Simulation summary

Formula & Space group & Case & Theory & Remark & Result \\
\hline
Ba6Au3Sb2As & Immm & - & HSE06 & - & theoretical band gap 0.93 eV \\
ordered ZnS$_{0.5}$Se$_{0.5}$ & Pm, No. 6 & Se-site P (site 2 of 4), 1 of 8 replaced & r²SCAN & - & length of lattice vector a 6.776 Å; unit-cell edge length b 3.852 Å; lattice parameter c 12.84 Å; average nearest-neighbor distance at the 4-coordinate dopant site 2.321 Å; change in average atomic volume -0.856 % \\
MgH4O2At2 & C2/m & - & HSE12 & - & theoretical largest energy gap near the Fermi level 3.966 eV; theoretical E$_{gap}$ (HOMO-LUMO) 3.966 eV \\
Pt$_5$Ni$_4$(001) surface & C2/m, No. 12 & 7.6 Å thin film & r²SCAN+rVV10 & - & γ$_{surf}$ 2.50 J/m^2 \\
molybdenum(VI) dichloride dioxide & Pmc2$_1$, No. 26 & two-dimensional (2D) nanosheet, 2 monolayers & mTASK & - & E$_{vac}$ − E$_{CBM}$ 5.68 eV \\
TiPt$_8$ & I4/mmm, No. 139 & Pt-site Au (next to 11 Pt and 1 Ti), 6.25% Au substitution & r²SCAN-L & - & mean density of states in a window of roughly ±0.4 eV centred on E$_F$ 0.809 states/eV per atom \\
MgHg$_2$S$_3$ & Cmc2$_1$, No. 36 & - & N12 & - & directionally averaged hole effective mass (harmonic mean) 0.394 m₀ \\
ordered Ga$_{0.6}$Al$_{0.4}$P$_{0.6}$Sb$_{0.4}$ & Cm, No. 8 & - & SG4 & - & atomic volume 23.3 A^3/atom \\
Y$_6$Rh$_5$Pd(010) surface & Cmmm, No. 65 & 21.5 Å thin film & HISS & - & theoretical band gap 0.00 eV \\
Rh$_3$CuGa$_4$ & I4/mmm, No. 139 & - & HSE06 & doubtful: it includes the strain energy of another functional's geometry & ΔH$_f$ -0.70 eV atom⁻¹ \\
La$_8$Ru$_3$Pt$_2$ & P-1, No. 2 & - & HSE06 & - & mean density of states in a window of roughly ±0.4 eV centred on E$_F$ 0.527 states/eV per atom \\
IrAsTe & P21/c & - & PBEsol & without LO-TO splitting & top zone-centre optical mode 277 cm⁻¹ \\
Sr2Pt3ZnGe4 & C222 & Si substituting for Ge (site 3 of 3), 1 in 12 & PET-MAD-S 1.6 (machine-learned potential) & - & ΔE$_{sub}$ -0.21 eV \\
Y$_3$Cu$_2$(100) surface & Cmmm, No. 65 & 6.6 Å thin film & LDA & doubtful: it includes the strain energy of another functional's geometry & γ$_{surf}$ 1.25 J/m^2 \\
Sc$_6$As$_3$SeS$_2$ & C2/m, No. 12 & neutral vacancy on the Sc sublattice (next to 3 As and 3 S), 36-atom host supercell, chemical potentials taken from the elemental phases & PET-OMAD-S (machine-learned potential) & - & defect formation energy 2.87 eV \\
Sc$_2$MoMn & P4mm, No. 99 & - & PBEsol & - & lowest zone-centre optic mode frequency (negative when imaginary) 115.6 cm⁻¹ \\